Computed values

## V2Pd3 (space group #139), ε = +3% along [110], all other strain components zero
r²SCAN results
mean distance to the nearest neighbour: 2.658 Å
shortest distance from Pd to its first shell of neighbours: 2.642 Å
longest distance from Pd to its first shell of neighbours: 2.922 Å

## HgCl2 (space group #36)
r2SCAN+D3(BJ) results
remark: doubtful
mean distance to the nearest neighbour: 2.356 Å
lattice constant a: 4.604 Å
mean distance from the Cl site to its first shell of neighbours: 2.356 Å